When the ligand transfer F* + CF3COOH → CF3COO* + HF, which hands CF3COO to a top Si atom (originally bonded to 3 O and 1 F) on α-cristobalite SiO₂(101) slab with a surface concentration of 4.9 F atoms per nm² (1.63 nm² cell) is calculated with rev-vdW-DF2//r²SCAN+rVV10 (remark: r2SCAN+rVV10 missed its lab check on barriers), the activation barrier (from the adsorbed state) is 1.18 eV, the transition-state energy (relative to the separated reactants) is 0.78 eV, the reverse barrier (from the adsorbed products) is 0.03 eV and the overall barrier (largest rise from any state to a later one, desorption included) is 1.18 eV. We ran HSE06 hybrid DFT on Al on Si's site next to Si on C's site in 4H-SiC (P63mc) (4H polytype, charge 0, spin 1/2, on the quasi-cubic site of C and the quasi-cubic site of Si, about C3v symmetry, nucleus: Al with 3 C at 1.93 Å and 1 Si at 2.36 Å, part of the defect, 2.36 Å from the atom with the most spin) and found that its quadrupole coupling eQVzz/h of ²⁷Al is 19.4 MHz, its field-gradient asymmetry η is 0.00, its net spin on the atom (in its Voronoi cell) is 0.123 electrons, its net s spin on the atom (in its PAW sphere) is -0.001 electrons, its net p spin on the atom (in its PAW sphere) is 0.041 electrons and its net d spin on the atom (in its PAW sphere) is 0.022 electrons. We ran r2SCAN meta-GGA on manganese diffusion along the Σ5 (210)[001] symmetric tilt grain boundary in fcc iridium (remark: this method missed its lab check) and found that its energy of the substitutional Mn above the most stable state of Mn there is 0.00 eV, its energy of the pair of substitutional Mn and a vacancy on Ir sites above the most stable state of Mn there is 1.11 eV and its energy of the Mn interstitial or interstitialcy above the most stable state of Mn there is 1.41 eV. We ran PBEsol on HSE06 geometries on Ga on Si's site next to interstitial Mn in diamond cubic Si (Fd-3m) (charge 0, spin 2, about Cs symmetry, nucleus: Si with 4 Si at 2.33 to 2.42 Å and 1 Mn at 2.49 Å, 2.49 Å from the atom with the most spin, mean of 2 alike) (remark: the isotropic part lacks core polarization) and found that its isotropic ²⁹Si hyperfine coupling a is 5.04 MHz and its axial ²⁹Si hyperfine coupling b (A∥ = a + 2b) is 1.20 MHz. We ran HSE06-D3(BJ)//r²SCAN+rVV10 on the reaction Co(dmae)* + Cl* → Co vacancy + CoCl(dmae)(g) (dmae = 2-dimethylaminoethoxide) at a top Co atom (originally bonded to 5 Cl) on (101̄4) CoCl₂ (1.49 nm² cell) (remark: not checked against measurements; its electronic state is in doubt) and found that its desorption energy of the etch product is 3.41 eV. When aqueous Si-C bond scission in Si(OH)F₂-CH₃ (low-k OSG cluster model) by 2 HF (3 further explicit waters, etchant at 1 mol/L, its parts already together, associative path) is calculated with r²SCAN-D4/SMD//B3LYP-D4 (remark: this method missed its lab check), the Gibbs energy of the reactant complex relative to the separated reactants (25 °C) is 21.9 kJ/mol, the Gibbs energy of the intermediate relative to the separated reactants (adduct, 25 °C) is 42.9 kJ/mol, the Gibbs energy of the second transition state relative to the separated reactants (Si-C breaks and 3 H transfers, 25 °C) is 123.3 kJ/mol and the Gibbs energy of the product complex relative to the separated reactants (25 °C) is -94.6 kJ/mol. When an O atom (bonded to 1 In and 3 Zn at 1.95 to 2.12 Å) in amorphous phase of In-Ga-Zn-O with 1:4:1 cation stoichiometry (defect-free, quenched sample 4) is calculated with LAK on r²SCAN geometries (remark: such values missed their lab check; a learned potential made the glass), the quadrupole coupling C_Q of ¹⁷O is 2.02 MHz. When cubic Mo₃Si (trimolybdenum silicide) (Pm3̄n) (Cr3Si-type structure, in shear on (011) along [100], other stresses relaxed) is calculated with RPBE, the true shear stress (at 1.4% shear strain) is 1.49 GPa, the true shear stress (at 3.5% shear strain) is 3.74 GPa, the true shear stress (at 7% shear strain) is 7.42 GPa, the true shear stress (at 10.5% shear strain) is 10.9 GPa, the true shear stress (at 14% shear strain) is 14.1 GPa and the true shear stress (at 17.5% shear strain) is 16.8 GPa. We ran HSE06 on r²SCAN geometries on an O atom (neighbours Ga at 1.89 Å (which has 5 O), Zn at 2.01 Å (4 O), In at 2.20 Å (5 O), In at 2.21 Å (5 O); 2.87 Å from the defect) at an O vacancy with one H 2.9 Å away (charge 0; as H on metal; the missing O was bonded to 3 In; the metals nearest to the vacant site are In at 2.1 Å, In at 2.5 Å, In at 2.6 Å, Ga at 2.7 Å and Ga at 3.1 Å) in amorphous phase of In-Ga-Zn-O with 2:1:3 cation stoichiometry (remark: not checked against measurements; a learned potential made the glass; the structure isn't a minimum in HSE06; it may ionize in a larger cell; this form is never the stable one in HSE06) and found that its isotropic ¹⁷O hyperfine coupling is -65.0 MHz, its principal ¹⁷O hyperfine value (smallest in size) is -53.7 MHz, its principal ¹⁷O hyperfine value (middle in size) is -53.8 MHz and its principal ¹⁷O hyperfine value (largest in size) is -87.4 MHz. When the reaction Mo((CH3)3CN)2(N(CH3)2)2* → Mo((CH3)3CN)2(CH3NCH2)(N(CH3)2)* + H* on Si-terminated tetragonal MoSi2(112) precovered with 2.4 N(CH3)2 per nm² (1.65 nm² cell) is calculated with rev-vdW-DF2 (remark: this method missed its lab check on clean surfaces' barriers; it binds differently on the clean surface), the energy of the transition state less that on the clean surface, both relative to the gas is 1.34 eV. We ran r2SCAN meta-GGA on a C-for-O substitution complexed with a N-for-O substitution in β-gallium oxide (C2/m) (charge +1, at a 3-fold site of O, C1 symmetry, atom: the defect's C, with 1 N and 2 Ga as neighbours) and found that its single-atom (Einstein) wavenumber (stiffest axis, with all other atoms held) is 1128 cm-1, its single-atom (Einstein) wavenumber (middle axis, with all other atoms held) is 758 cm-1 and its single-atom (Einstein) wavenumber (softest axis, with all other atoms held) is 476 cm-1. When cleavage along a (111) plane doped with Al at Si sites in cubic CoSi₂ (cobalt disilicide) (Fm3̄m) (fluorite-type structure, 2.05 Al per nm² or 1 per 4 primitive cells of the plane, neutral cell, cut between atomic planes 1.53 Å apart, with Si outermost on both sides, with Al in the crystal before cleaving) is calculated with r2SCAN meta-GGA, the Bader charge of Al is 2.11 e, the shortest Al-Co distance is 2.359 Å and the expansion normal to the sheet is 0.01 Å. When a Fe-for-Al substitution in cubic ScAl (Pm3̄m) (rich limits set by the pure elements or spontaneous vacancies, ignoring other compounds) is calculated with PBEsol on r²SCAN geometries (remark: not checked against measurements), the solution energy (Sc-rich, Fe from bulk Fe) is -0.40 eV and the solution energy (Al-rich, Fe from bulk Fe) is 0.54 eV. We ran HSE06 hybrid DFT on Hf on Al's site next to La on Al's site in alpha-Al2O3 (R-3c) (charge +2, spin 1/2, about C1 symmetry, nucleus: Al with 6 O at 1.78 to 2.03 Å, 1.97 Å from the atom with the most spin) (remark: the isotropic part lacks core polarization) and found that its isotropic ²⁷Al hyperfine coupling a is -13.6 MHz and its axial ²⁷Al hyperfine coupling b (A∥ = a + 2b) is 0.65 MHz. We ran r²SCAN+rVV10 on the reaction GaMe3 → GaMe2* + Me* (dissociative adsorption) on monoclinic HfO₂(1̄11), bare (1.31 nm² cell) and found that its highest occupied level of the slab (before the step, relative to vacuum) is -6.86 eV, its lowest unoccupied level of the slab (before the step, relative to vacuum) is -2.34 eV and its change in the cell's outward dipole (with the products adsorbed, from the surface before the step) is -0.09 e Å. We ran RPBE//rev-vdW-DF2 on the reaction WF₆* + Al* → WF₅* + AlF* on the W(110) surface (remark: an adsorbed state has a lower form, perhaps behind a barrier; the saddle is only one stage's, and another may be higher; DFT didn't follow the whole path) and found that its activation barrier from the separately adsorbed reactants is 0.15 eV.